Calculated properties

orthorhombic tungsten dioxide in Pnma, no. 62 was studied in r2SCAN+U, where its electron density of states mass equals 4.1 m_e, its effective density of conduction states at 300 K equals 2.1e+20 per cm³, its distance to the next conduction band equals 0.05 eV, its hole mass equals 1.5 m_e, its hole density of states mass equals 4.5 m_e and its effective density of valence states at 300 K equals 2.4e+20 per cm³.
FrCuPuSe3 in Cmcm, no. 63 was studied in r2SCAN+rVV10, where its electron density of states mass equals 7.3 m_e, its effective density of conduction states at 300 K equals 5e+20 per cm³, its distance to the next conduction band of its spin equals 0.00 eV, its hole mass equals 2.4 m_e, its hole density of states mass equals 3.8 m_e and its effective density of valence states at 300 K equals 1.9e+20 per cm³.
Within r²SCAN, La6Ga11NbO28 in C2, no. 5 is found to have an electron density of states mass of 3.3 m_e, an effective density of conduction states at 300 K of 1.5e+20 per cm³, a distance to the next conduction band of 0.10 eV, a hole mass of 11 m_e, a hole density of states mass of 10 m_e and an effective density of valence states at 300 K of 8.3e+20 per cm³.
Within r2SCAN+rVV10, Ba5Al2Se8 in Cmce, no. 64 is found to have an electron density of states mass of 1.0 m_e, an effective density of conduction states at 300 K of 2.6e+19 per cm³, a distance to the next conduction band of 0.23 eV, a hole mass of 1.8 m_e, a hole density of states mass of 2.8 m_e and an effective density of valence states at 300 K of 1.2e+20 per cm³.
Sr3GeO5 in I4/mcm, no. 140 was studied in r²SCAN, where its electron density of states mass equals 0.41 m_e, its effective density of conduction states at 300 K equals 6.7e+18 per cm³, its distance to the next conduction band equals 1.57 eV, its hole mass equals 2.0 m_e, its hole density of states mass equals 10 m_e and its effective density of valence states at 300 K equals 8.2e+20 per cm³.
CsCuS3 in C2/c, no. 15 was studied in r2SCAN+rVV10, where its electron density of states mass equals 2.3 m_e, its effective density of conduction states at 300 K equals 9e+19 per cm³, its distance to the next conduction band equals 0.16 eV, its hole mass equals 1.2 m_e, its hole density of states mass equals 2.3 m_e and its effective density of valence states at 300 K equals 8.9e+19 per cm³.
TbOI in P4/nmm was studied in r2SCAN+rVV10, where its electron density of states mass equals 5.6 m_e, its effective density of conduction states at 300 K equals 3.4e+20 per cm³, its distance to the next conduction band equals 0.00 eV, its hole mass equals 0.70 m_e, its hole density of states mass equals 3.6 m_e and its effective density of valence states at 300 K equals 1.7e+20 per cm³.
slawsonite (strontium aluminosilicate) was studied in r²SCAN, where its electron density of states mass equals 0.47 m_e, its effective density of conduction states at 300 K equals 8.1e+18 per cm³, its distance to the next conduction band equals 1.71 eV, its hole mass equals 13 m_e, its hole density of states mass equals 13 m_e and its effective density of valence states at 300 K equals 1.2e+21 per cm³.
K2MgSnO4 in I-4 was studied in r²SCAN, where its electron density of states mass equals 0.44 m_e, its effective density of conduction states at 300 K equals 7.4e+18 per cm³, its distance to the next conduction band equals 3.94 eV, its hole mass equals 10 m_e, its hole density of states mass equals 22 m_e and its effective density of valence states at 300 K equals 2.7e+21 per cm³.
Within r2SCAN+U+rVV10, Cs3RbCr2Br9 in P-3m1, no. 164 is found to have an electron density of states mass of 1.3 m_e, an effective density of conduction states at 300 K of 3.9e+19 per cm³, a distance to the next conduction band of its spin of 0.06 eV, a distance to the conduction bottom of the other spin of 2.31 eV, a hole mass of 1.5 m_e and a hole density of states mass of 2.1 m_e.
Within r2SCAN+rVV10, C12H18Br4 in Cc, no. 9 is found to have an electron density of states mass of 5.6 m_e, an effective density of conduction states at 300 K of 3.3e+20 per cm³, a distance to the next conduction band of 0.00 eV, a hole mass of 12 m_e, a hole density of states mass of 13 m_e and an effective density of valence states at 300 K of 1.2e+21 per cm³.
Sr4GeAs4 in P-43n, no. 218 was studied in r2SCAN+rVV10, where its electron density of states mass equals 1.7 m_e, its effective density of conduction states at 300 K equals 5.8e+19 per cm³, its distance to the next conduction band equals 0.00 eV, its hole mass equals 0.88 m_e, its hole density of states mass equals 1.7 m_e and its effective density of valence states at 300 K equals 5.5e+19 per cm³.
Within r2SCAN+U+rVV10, TlFe2AuCl8 in P-1, no. 2 is found to have an electron density of states mass of 13 m_e, an effective density of conduction states at 300 K of 1.2e+21 per cm³, a distance to the next conduction band of its spin of 0.00 eV, a hole mass of 10 m_e, a hole density of states mass of 6.4 m_e and an effective density of valence states at 300 K of 4.1e+20 per cm³.
Within r²SCAN, KNa2POS3 in Cm, no. 8 is found to have an electron density of states mass of 3.0 m_e, an effective density of conduction states at 300 K of 1.3e+20 per cm³, a distance to the next conduction band of 0.99 eV, a hole mass of 1.4 m_e, a hole density of states mass of 1.9 m_e and an effective density of valence states at 300 K of 6.6e+19 per cm³.
BaSrMnS3 in Pnma was studied in r2SCAN+rVV10, where its electron density of states mass equals 0.71 m_e, its effective density of conduction states at 300 K equals 1.5e+19 per cm³, its distance to the next conduction band of its spin equals 0.06 eV, its hole mass equals 4.7 m_e, its hole density of states mass equals 4.3 m_e and its effective density of valence states at 300 K equals 2.2e+20 per cm³.
Sr2FeAl3O8 in P21, no. 4 was studied in r2SCAN+U, where its electron density of states mass equals 27 m_e, its effective density of conduction states at 300 K equals 3.5e+21 per cm³, its distance to the next conduction band of its spin equals 0.11 eV, its hole mass equals 33 m_e, its hole density of states mass equals 14 m_e and its effective density of valence states at 300 K equals 1.3e+21 per cm³.
Cs3Re2OCl10 in I4/mmm was studied in r2SCAN+rVV10, where its electron density of states mass equals 11 m_e, its effective density of conduction states at 300 K equals 8.7e+20 per cm³, its distance to the next conduction band of its spin equals 0.71 eV, its hole mass equals 4.6 m_e, its hole density of states mass equals 4.9 m_e and its effective density of valence states at 300 K equals 2.7e+20 per cm³.
Within r2SCAN+rVV10, CsTlSiSeS2 in C2/m, no. 12 is found to have an electron density of states mass of 1.7 m_e, an effective density of conduction states at 300 K of 5.8e+19 per cm³, a distance to the next conduction band of 0.81 eV, a hole mass of 1.4 m_e, a hole density of states mass of 4.0 m_e and an effective density of valence states at 300 K of 2e+20 per cm³.
Sr2BiRuO6 in C2/m, no. 12 was studied in r²SCAN, where its electron density of states mass equals 0.68 m_e, its effective density of conduction states at 300 K equals 1.4e+19 per cm³, its distance to the next conduction band of its spin equals 0.13 eV, its hole mass equals 0.54 m_e, its hole density of states mass equals 0.65 m_e and its effective density of valence states at 300 K equals 1.3e+19 per cm³.
Cs2SrAs2O6 in R-3m, no. 166 was studied in r²SCAN, where its electron density of states mass equals 0.75 m_e, its effective density of conduction states at 300 K equals 1.6e+19 per cm³, its distance to the next conduction band equals 1.34 eV, its hole mass equals 1.4 m_e, its hole density of states mass equals 1.5 m_e and its effective density of valence states at 300 K equals 4.7e+19 per cm³.
Within r2SCAN+rVV10, C7H8BNO2 in P212121, no. 19 is found to have an electron density of states mass of 9.2 m_e, an effective density of conduction states at 300 K of 7e+20 per cm³, a distance to the next conduction band of 0.00 eV, a hole density of states mass of 23 m_e, an effective density of valence states at 300 K of 2.8e+21 per cm³ and a distance to the next valence band of 0.00 eV.
Zn2O(SO4) in C2/m was studied in r²SCAN, where its electron density of states mass equals 0.44 m_e, its effective density of conduction states at 300 K equals 7.2e+18 per cm³, its distance to the next conduction band equals 2.63 eV, its hole mass equals 2.3 m_e, its hole density of states mass equals 3.5 m_e and its effective density of valence states at 300 K equals 1.7e+20 per cm³.
Within r²SCAN, RbHSeO4 (rubidium hydrogen selenate) in P1, no. 1 is found to have an electron density of states mass of 0.64 m_e, an effective density of conduction states at 300 K of 1.3e+19 per cm³, a distance to the next conduction band of 0.89 eV, a hole density of states mass of 19 m_e, an effective density of valence states at 300 K of 2e+21 per cm³ and a distance to the next valence band of 0.02 eV.
Within r2SCAN+rVV10, C8H12Cd2O11 in P-1 is found to have an electron density of states mass of 5.9 m_e, an effective density of conduction states at 300 K of 3.6e+20 per cm³, a distance to the next conduction band of 0.00 eV, a hole mass of 5.9 m_e, a hole density of states mass of 5.9 m_e and an effective density of valence states at 300 K of 3.6e+20 per cm³.
Within r2SCAN+rVV10, Rb2Te3 in Pnma is found to have an electron density of states mass of 1.3 m_e, an effective density of conduction states at 300 K of 3.7e+19 per cm³, a distance to the next conduction band of 0.00 eV, a hole mass of 1.4 m_e, a hole density of states mass of 2.7 m_e and an effective density of valence states at 300 K of 1.1e+20 per cm³.
TlCrF4 in C2/c, no. 15 was studied in r2SCAN+U, where its electron density of states mass equals 3.3 m_e, its effective density of conduction states at 300 K equals 1.5e+20 per cm³, its distance to the next conduction band of its spin equals 0.77 eV, its hole mass equals 4.8 m_e, its hole density of states mass equals 8.5 m_e and its effective density of valence states at 300 K equals 6.2e+20 per cm³.
Mg6CoVO8 in P4/mmm, no. 123 was studied in r2SCAN+U, where its electron density of states mass equals 12 m_e, its effective density of conduction states at 300 K equals 1e+21 per cm³, its distance to the next conduction band of its spin equals 0.79 eV, its hole mass equals 4.0 m_e, its hole density of states mass equals 5.5 m_e and its effective density of valence states at 300 K equals 3.3e+20 per cm³.
C15H20Cl2NRh in P21/m, no. 11 was studied in r2SCAN+rVV10, where its electron density of states mass equals 6.9 m_e, its effective density of conduction states at 300 K equals 4.5e+20 per cm³, its distance to the next conduction band equals 0.00 eV, its hole mass equals 27 m_e, its hole density of states mass equals 15 m_e and its effective density of valence states at 300 K equals 1.5e+21 per cm³.
Rb2CdBr4 in P21/m, no. 11 was studied in r2SCAN+rVV10, where its electron density of states mass equals 0.43 m_e, its effective density of conduction states at 300 K equals 7.1e+18 per cm³, its distance to the next conduction band equals 1.00 eV, its hole mass equals 1.2 m_e, its hole density of states mass equals 3.6 m_e and its effective density of valence states at 300 K equals 1.7e+20 per cm³.
Cs3NdPm2S6 in C2/m, no. 12 was studied in r2SCAN+rVV10, where its electron density of states mass equals 1.2 m_e, its effective density of conduction states at 300 K equals 3.3e+19 per cm³, its distance to the next conduction band equals 0.53 eV, its hole mass equals 1.1 m_e, its hole density of states mass equals 2.0 m_e and its effective density of valence states at 300 K equals 6.9e+19 per cm³.
FePaMoO6 in P-31c, no. 163 was studied in r2SCAN+U, where its electron density of states mass equals 0.74 m_e, its effective density of conduction states at 300 K equals 1.6e+19 per cm³, its distance to the next conduction band of its spin equals 0.32 eV, its distance to the conduction bottom of the other spin equals 1.13 eV, its hole mass equals 1.6 m_e and its hole density of states mass equals 1.7 m_e.
Ca2LaBiO6 in P21/c was studied in r²SCAN, where its electron density of states mass equals 0.89 m_e, its effective density of conduction states at 300 K equals 2.1e+19 per cm³, its distance to the next conduction band equals 0.27 eV, its hole mass equals 2.7 m_e, its hole density of states mass equals 3.0 m_e and its effective density of valence states at 300 K equals 1.3e+20 per cm³.